Simulation summary

formula & symmetry & case & functional & remark & result \\
\hline
a-InGaZnO4 obtained at a quenching rate of 270 K ps⁻¹ & - & O atom (bonded to 1 In, 1 Ga and 2 Zn; 3.42 Å from the defect) at interstitial H (charge +1; as a hydroxyl; nearest metals Zn at 2.6 Å, Zn at 2.6 Å, Zn at 2.7 Å, In at 2.9 Å and Ga at 3.1 Å) & r²SCAN & not checked against measurements; a learned potential made the glass; without the cell's charged background, about 0.2 eV higher per unit of positive charge; with the core hole its sign may differ & initial-state O 1s core-level shift (CLS) from the mean O binding energy in the defect-free film 0.68 eV; change in the atom's initial-state O 1s binding energy on introducing the defect -0.17 eV \\
hydroxyl-terminated α-Al2O3(0001), 15.3 bridging OH per nm² & - & reaction O-SiMe3* + Al2Me6 → O-Al2Me5* + SiMe4 (inhibitor's displacement; following O-H* + SiMe3(NMe2) → O-SiMe3* + HNMe2; the grafted Si is bonded to one O of the surface), cell cross-section 1.37 nm² parallel to the surface & r²SCAN+rVV10 & - & zero-point energy correction to the adsorption energy before reaction 0.00 eV \\
polar Pca2_1 Hf0.5Zr0.5O2(111) slab between the (0001) faces of two ruthenium electrodes shorted together & - & 6 cation planes thick, ordered alloy, hcp Ru strained to fit the film, abrupt single-domain model, polarization counted from cubic fluorite, with Al in place of all the outermost cations and 1/2 O removed for each outermost cation at its top interface, polarized away from the top interface, at the interface that the polarization points away from & r²SCAN+rVV10 & not checked against measurements; the film reconstructed here & height of the first electrode layer above the film's outermost cations 2.71 Å; corrugation of the electrode plane nearest the film 0.16 Å; QTAIM charge per unit area on the closer half of the electrode 0.74 e/nm²; mean Bader charge q_Bader of the film's outermost O -1.47 e; signed distance from the film's outermost cation plane to its outermost oxygen atom (outward positive) 0.81 Å \\
antipolar orthorhombic (Pbca) HfO2 co-doped with 12.5 cat.% Ga and 12.5 cat.% Ta & - & zero pressure, one Hf24Ga4Ta4O64 SQS & r²SCAN+rVV10 & - & effective coordination number of oxygen 3.4; mean bond distance of O to its bonded neighbours 2.105 Å \\
the gas-phase dissociative ionization e⁻ + RhHCl → RhCl⁺ + H + 2 e⁻ & - & - & r²SCAN-D4//ωB97X-D3(BJ) & not checked against measurements & thermochemical reaction threshold ΔE(0 K) 11.45 eV \\
Mo(acac)2(ad) → Mo(CH3C(O)CHC(CH2)O)(acac)(ad) + H(ad) on the (321) face of molybdenum & - & acac: acetylacetonate & rev-vdW-DF2 & - & carbon-hydrogen distance in the activated complex (bond being broken) 1.41 Å; magnitude of the imaginary frequency at the transition state in the rigid-slab approximation 842 cm-1; net QTAIM charge on the adsorbate in the transition state -2.01 e; ZPE difference between transition state and initial state -0.09 eV \\
CF4 adsorbate on Ru(0001) & - & - & r²SCAN+rVV10//rev-vdW-DF2 & the same calculation in rev-vdW-DF2 missed its lab check & adsorbate binding energy (negative = attractive) -0.23 eV; E_form (ref. HF(g), CH4(g), H2(g)) 2.30 eV \\
the reaction Al(CH3)F* → AlF* + CH3* on Al-terminated γ-TiAl(110) & - & - & RPBE//rev-vdW-DF2 & only an estimate, as no saddle converged & Ea from the adsorbed reactant 0.52 eV \\
splitting of surface-bound O3 into surface-bound O2 and one oxygen adatom on iridium (111) precovered with methylcyclopentadienyl at an areal density of 1.2 nm⁻² & - & 1.61 nm² of surface per periodic cell & rev-vdW-DF2 & this method missed its lab check on clean surfaces' barriers; an adsorbed state may be short-lived; it may split as it lands; no saddle, as the path falls straight to the products; the top lies below the separated reactants or products & peak energy of the proposed reaction pathway with respect to the adsorbed reactant -0.05 eV \\
amorphous In-Ga-Zn oxide (In:Ga:Zn = 10:1:1) & - & O atom (bonded to 3 In and 1 Ga; 3.21 Å from the defect) at interstitial H (charge -1; as H on metal; nearest metals In at 1.8 Å, In at 1.9 Å, Ga at 3.1 Å, Ga at 3.3 Å and In at 3.3 Å) & HSE06 on r²SCAN geometries & such values missed their lab check; a learned potential made the glass; usually not the lowest form at this charge; includes a lasting rearrangement of the glass; the sign means little, as η is near 1 & ¹⁷O quadrupole coupling constant (C_Q) -2.58 MHz \\
polar orthorhombic (Pca21) Hf0.5Zr0.5O2 with Sc on 12.5% of the cation sites and Ta on 12.5% of the cation sites & - & unstressed, one Hf12Zr12Sc4Ta4O64 special quasi-random structure, single-domain, long axis labelled 1, positive 3 along the polarization relative to the fluorite parent phase & r²SCAN+rVV10 & - & electronic (clamped-ion) part of the piezoelectric coefficient e33 0.64 C m⁻²; piezoelectric tensor component e33, internal-displacement contribution -2.16 C m⁻²; clamped-ion elastic constant C33 442 GPa \\
pristine AlN(10-10) & - & surface Al atom (bonded to 3 N, and to Cl of the adsorbate; 0.1 Å below the adsorbate-free surface's top heavy atom) beside intact adsorbed SiMe3Cl, adsorbed at an areal density of 1.08/nm² & r²SCAN ΔSCF on r²SCAN+rVV10 geometries & its lab check passed, but had no case like this; at best metastable, as a reacted form is lower & Al 2p3/2 binding energy shift relative to the substrate peak 0.70 eV; Al 2p3/2 BE shift from the substrate line (initial-state part only) 0.60 eV; final-state contribution to the Al 2p3/2 core-level shift relative to the substrate peak 0.10 eV \\
the gas-phase reaction Al(CH3O)(CH3)2 → Al(CH3O)(CH3) + CH3 & - & - & a collision-limit estimate on CCSD(T)//PBE0-D3(BJ) with Lindemann falloff & not checked against measurements & upper bound on the rate constant as log10(k/s⁻¹), 300 °C, 100 Pa N2 -13.5 \\
gaseous NiMe2⁻ & - & anion of: dimethylnickel & ωB97M-V//ωB97X-D3(BJ) & - & ground state multiplicity M 2 \\
4H-carborundum & P63mc & Fe_{Si} defect, polytype 4H, h site of the Si sublattice, defect charge +1, spin moment 1 μB & r²SCAN + T-matrix & not checked against measurements; the defect's scattering is probably a little low; a weak resonance can come from the cell's size; leaves out scattering by the defect's spin or reorientation & phonon-scattering resonance frequency f_res 6.3 THz \\
gas-phase dissociative electron attachment e⁻ + ScH(vinyl)2 → Sc(vinyl)2 + H⁻ & - & - & B2GP-PLYP-D3(BJ)//ωB97X-D3(BJ) & not checked against measurements & thermochemical reaction threshold ΔE(0 K) 2.67 eV \\
complexation reaction [Sn(OH)4(H2O)2] + H3PO4 ⇌ [Sn(H2PO4)(OH)3(H2O)2] + H2O in aqueous medium & - & ligand, in any protonation state: phosphate & PBE0-D3(BJ)/SMD//B3LYP-D4 with no outer waters & not checked against measurements, and ωB97M-V/SMD's mean absolute error on binding constants is 8.1 log units & logarithm of the equilibrium constant (log_10 K) at 25 °C 7.9 \\
In-doped Si (Fd-3m, 7.7×10²⁰ cm⁻³, 1.56 at.% substitutional In) & - & periodically doped with neutral impurities, r2SCAN cell parameters from before doping, excluding SOC & LAK on r²SCAN geometries & not checked against measurements & EV − EF (undoped host with the same number of holes in jellium) 0.254 eV \\
N(CH3)2 adsorbed on the Si-terminated Mo3Si(110) surface & - & - & optB88-vdW//rev-vdW-DF2 & the same calculation in rev-vdW-DF2 missed its lab check & E_form (ref. CH4(g), NH3(g), H2(g)) 0.92 eV \\
elemental silicon & - & Y_{i} defect, charge +1, spin 1, about C3v symmetry, nucleus: Si with 4 Si at 2.34 to 2.36 Å, 4.55 Å from the atom with the most spin, mean of 6 alike & HSE06 & the ground state is unsure; the isotropic part lacks core polarization & ²⁹Si A-tensor principal component of least magnitude -12.7 MHz; intermediate-magnitude principal value of the ²⁹Si hyperfine tensor -12.7 MHz; ²⁹Si HF tensor principal value Aii (largest in magnitude) -13.0 MHz \\
reaction Co(tmeda)* → Co* + tmeda* on Si-terminated CoSi2(111) precovered with 16.1 Si per nm² & - & 1.12 nm² cell, tmeda: tetramethylethylenediamine & r²SCAN+rVV10//rev-vdW-DF2 & this method puts whole depositions too far uphill & ΔE_rxn (species adsorbed separately) 0.64 eV \\
ligand redistribution SiH2I2(g) + BH3(g) → SiH3I(g) + BH2I(g) & - & - & PW6B95-D3(BJ)//ωB97X-D3(BJ) & not checked against measurements & reaction enthalpy ΔHr (298 K) 2.0 kJ mol⁻¹ \\
adsorbed Al(CH3CH(CH2)CH3)2F on the Al–Ni-terminated (110) surface of NiAl & - & - & optB88-vdW//rev-vdW-DF2 & the same calculation in rev-vdW-DF2 missed its lab check on binding energies & harmonic-oscillator adsorption free energy at 10 Pa, 200 °C -0.44 eV; harmonic-oscillator adsorption free energy at 10 Pa, 300 °C -0.15 eV; harmonic-oscillator adsorption free energy at 10 Pa, 400 °C 0.15 eV \\
t-ZrO2 (space group P42/nmc) with 6.25% Si placed in adjacent cation planes in turn, the planes perpendicular to c of the polar phase & - & Zr30Si2O64 periodic cell, no epitaxial constraint, relaxed lattice & r²SCAN+rVV10 & not checked against measurements & average high-frequency dielectric constant ε∞ 5.00 \\